Computed values

formula  case  method  remark  result
charge-compensated W-doped polar orthorhombic Hf0.5Zr0.5O2 (Pca2_1) with W on 12.5% and vacancies on 6.25% of the cation sites  stress-free, one quasi-random Zr14Hf12W4O64 cell, uniform polarization reversal with the polar and spacer layers swapping roles  LDA  not checked against measurements; the polar phase is strongly distorted  switching barrier 36.1 meV per formula unit; energy of the reversed state relative to the start, with the dopants left in place 15.8 meV per formula unit; spontaneous polarization (half the charge switched along c) 47.6 μC/cm²
the gas-phase reaction Ir(MeCp)(chd) → IrH(chd) + cyclo[C(CH2)CHCHCHCH]  chd: 1,3-cyclohexadiene  transition-state theory on CCSD(T)//PBE0-D3(BJ) with Lindemann falloff  the same calculation in ωB97M-V missed its lab check on main-group rates; the saddle lies below the separated products; a bond opens before this saddle, over an unknown barrier  log10 of an upper bound on the rate constant in s⁻¹ (300 °C, in 100 Pa of N2) -13.8
InGaZnO4 (amorphous, quench rate = 3 K/ps)  O atom (bonded to 1 In, 1 Ga and 1 Zn; to 2 In, 1 Ga and 1 Zn without the defect; 2.50 Å from the defect) at an O vacancy (charge +2; the missing O was bonded to 1 In, 1 Ga and 2 Zn; nearest metals Zn at 1.8 Å, Zn at 1.8 Å, Ga at 2.7 Å, In at 3.0 Å and Zn at 3.0 Å)  r2SCAN  such values missed their lab check; a learned potential made the glass; includes a lasting rearrangement of the glass; the sign means little, as η is near 1  quadrupole coupling C_Q of ¹⁷O 4.06 MHz; field-gradient asymmetry η 0.95
gaseous W(CO)5⁺  doublet, cation of: pentacarbonyltungsten  ωB97X-D3(BJ)  -  Hirshfeld charge on the W atom 0.36 e; least positive Hirshfeld charge on one carbonyl ligand 0.11 e; most positive Hirshfeld charge on one carbonyl ligand 0.13 e; Hirshfeld spin population on the W atom 0.68; lowest Hirshfeld spin population on one carbonyl ligand 0.04; highest Hirshfeld spin population on one carbonyl ligand 0.14
electron-attachment-induced dissociation of gaseous InI into In⁻ and a neutral iodine atom  -  ωB97M-V//ωB97X-D3(BJ)  not checked against measurements; an atom's spin-orbit lowering may be too small  thermochemical threshold energy at 0 K 2.87 eV
monolayer H-MoTe2 on a polar monolayer of CuInP2S6  √3×√3 on 1×1 cells, rotated by 30°, the polar layer strained to fit, the polar layer's dipole towards H-MoTe2, which lies on its side with the Cu  HSE06 on r2SCAN+rVV10 geometries  not checked against measurements  valence band maximum relative to the vacuum above (at Γ in the supercell's folded zone) -5.224 eV; share of the valence band maximum on layer 1 from the bottom 0.00 %; share of the valence band maximum on layer 2 from the bottom 100 %; conduction band minimum relative to the vacuum above (at Γ in the supercell's folded zone) -3.686 eV; share of the conduction band minimum on layer 1 from the bottom 0.00 %; share of the conduction band minimum on layer 2 from the bottom 100 %
non-crystalline In-Zn oxide of metal composition In:Zn = 1:5  Zn atom (bonded to 4 O; 3.28 Å from the defect) at an O vacancy holding one H (charge -1; as H on metal; the missing O was bonded to 4 Zn; nearest metals Zn at 1.8 Å, Zn at 1.9 Å, Zn at 2.1 Å, Zn at 2.7 Å and Zn at 3.1 Å)  r2SCAN  such values missed their lab check; a learned potential made the glass; it may ionize in a larger cell; metals trap two of the electrons, and in HSE06 such forms are almost never as stable as charge +1  quadrupole coupling C_Q of ⁶⁷Zn -18.1 MHz; field-gradient asymmetry η 0.73
slab model of the monoclinic Hf0.5Zr0.5O2 (110) surface (P21/c, free-standing, 6 cation layers)  Hf and Zr in alternate planes, bare  r2SCAN+rVV10  not checked against measurements  surface energy (mean of both faces) 1.79 J/m2; energy relative to the bulk monoclinic (P21/c) phase 711.9 meV per cation; energy of the crystal that it was cut from relative to the bulk monoclinic (P21/c) phase 0.4 meV per cation; magnitude of the difference between its faces' vacuum levels 0.01 eV